{"formula": "Cs4In3AlSi2P8", "sg": "No. 18", "xc": "r²SCAN+rVV10", "magnetic moment [Bohr magnetons per atom]": 0.00}
{"formula": "Cu2ZnGeTe2S2", "sg": "No. 1", "xc": "r²SCAN+rVV10", "magnetic moment [Bohr magnetons per atom]": 0.00}
{"formula": "Ni5Al4Sn2", "sg": "P-3m1", "xc": "r²SCAN", "magnetic moment [Bohr magnetons per atom]": 0.00}
{"formula": "L10 PdAu", "sg": "No. 123", "xc": "r²SCAN", "magnetic moment [Bohr magnetons per atom]": 0.00}